r2SCAN+U+rVV10 run on NaTlMn2I8 [P-3] finished: mean Bader charge on sodium atoms = 0.85 e, mean Bader charge on thallium atoms = 0.74 e, mean Bader charge on manganese atoms = 1.15 e, mean Bader charge on iodine atoms = -0.49 e